DFT results

## ordered Ta2.5Nb1.5Pt (Amm2)
DFT (r2SCAN) results
formation energy: -0.24 eV per atom

## TiTa2Mo6 (P-31m)
EAM (force field) results
shear modulus (Hill average): 97.65 GPa
Young's modulus (Hill average): 255.7 GPa
elastic constant C11: 358.2 GPa
elastic constant C12: 155.9 GPa
elastic constant C13: 153.6 GPa
elastic constant C33: 368.5 GPa

## CuGa3P2Te2 (P-4m2)
SG4 results
elastic constant C33: 102.8 GPa
elastic constant C44: 42.27 GPa
Poisson's ratio (Hill average): 0.289
longitudinal speed of sound in a polycrystal: 4.675 km/s
transverse speed of sound in a polycrystal: 2.548 km/s
elastic Debye temperature: 297.0 K

## Cu2InCoSe4 (I-42m)
DFT (PBEsol) results
transverse speed of sound in a polycrystal: 1.836 km/s
elastic Debye temperature: 221.5 K

## KAlTe2 (I4/mcm)
PET-MAD-S 1.6 (machine-learned potential) results
volume: 32.5 Å³ per atom

## Ga2AlAs3 (I-4m2), (001) in-plane biaxial strain of +1%
DD-RSH-CAM results
computed band gap: 1.53 eV

## AgCuCdSnSeS3 (P1), (010) in-plane biaxial strain of -1.5%
DFT (r2SCAN) results
energy relative to the unstrained cell: 2.382 meV/atom
mean in-plane stress, positive in tension: -1.086 GPa

## CaZnSe2 (R-3m)
SG4 results
elastic Debye temperature: 270.9 K